Computed values

- ferroelectric orthorhombic HfO₂, La–Zr complex (LaHf–ZrHf), charge 0, spin 1/2, about C1 symmetry, nucleus: O with 1 O at 2.08 Å, 2 Hf at 2.09 to 2.10 Å and 1 La at 2.32 Å, with the most spin: PBEsol on HSE06 geometries (remark: a lower, rearranged state exists; the electron may be partly the host's own) Fermi contact hyperfine coupling a_iso of ¹⁷O -36.4 MHz, anisotropic part b of the ¹⁷O hyperfine interaction (A∥ = a_iso + 2b) -69.5 MHz, electric quadrupole interaction constant eQV_zz/h of O-17 -6.64 MHz, ∫(ρ↑ − ρ↓) dV over the atom's Voronoi cell 0.433 electrons
- low-cristobalite SiO₂(101) with 4.9 single silanol groups per square nanometre, reaction O-SbCl2* + H2S → O-SbCl(SH)* + HCl (co-reactant's ligand exchange; following O-H* + SbCl3 → O-SbCl2* + HCl; the grafted Sb is bonded to one O of the surface), lateral cell area of 1.63 nm²: transition-state theory on ωB97M-V//r2SCAN+rVV10 (remark: r2SCAN+rVV10 missed its lab check on barriers; a higher saddle may lie on the way) log₁₀ of the rate of crossing the barrier from the gas, per free site, in s⁻¹, at p = 1 Torr and T = 100 °C -5.2, log₁₀ of the rate of crossing the barrier from the gas, per free site, in s⁻¹, at p = 1 Torr and T = 200 °C -3.8, log₁₀ of the rate of crossing the barrier from the gas, per free site, in s⁻¹, at p = 1 Torr and T = 300 °C -2.9, log₁₀ of the rate of crossing the barrier from the gas, per free site, in s⁻¹, at p = 1 Torr and T = 400 °C -2.2, lg(k/s⁻¹), adsorbed state → TS, at 100 °C -0.7, lg(k/s⁻¹), adsorbed state → TS, at 200 °C 1.7